Q: What does DFT-r2SCAN give for RhAcSr (Pmmn)?
A: The density is 6.28 g/cm³, the energy above competing phases is 20 meV/atom, the cohesive energy is 4.06 eV/atom and the states at Fermi level is 0.47 per eV per atom.